Calculated properties

Calculations on trigonal Fe₂Rh₃In (space group P3̄m1, trigonal) (+1% biaxial strain parallel to (112̄0)) with PBE+SOC yield a DOS within ~0.2 eV of E_F of 0.979 states/eV per atom and a largest atomic spin magnetic moment of 3.193 Bohr magnetons.

Calculations on BaSnNb2O6 (space group P4/mmm) (-3% biaxial strain in the (001) plane) with PBE yield a DOS within ~0.2 eV of E_F of 0.302 states/eV per atom.

With PBE+D3, we obtain for orthorhombic Ag₆SnBi (space group Pmm2, orthorhombic) a DOS within ~0.2 eV of E_F of 0.261 states/eV per atom.

Calculations on tetragonal TaNbN₂ (space group P4/mmm, tetragonal) with revTPSS yield a DOS within ~0.2 eV of E_F of 0.405 states/eV per atom and an avg. Fermi velocity v_F of 8.532 10⁵ m/s.

Calculations on TiN (space group F-43m) with optB88-vdW yield a DOS within ~0.2 eV of E_F of 0.450 states/eV per atom and an avg. Fermi velocity v_F of 4.872 10⁵ m/s.

Calculations on cubic RuNi₂Cd (space group Fm3̄m, cubic) with PBEsol yield a DOS within ~0.2 eV of E_F of 1.370 states/eV per atom, an avg. Fermi velocity v_F of 1.562 10⁵ m/s, a spin polarisation of the electronic states near the Fermi level of -56.64 % and a largest atomic spin magnetic moment of 1.162 Bohr magnetons.

Calculations on trigonal RuIrAgCu (space group P3m1, trigonal) with LDA yield a DOS within ~0.2 eV of E_F of 0.806 states/eV per atom and an avg. Fermi velocity v_F of 4.497 10⁵ m/s.

Calculations on Ni2P (space group P-62m) (on the lattice of Mn2P) with PW91 yield a DOS within ~0.2 eV of E_F of 0.697 states/eV per atom.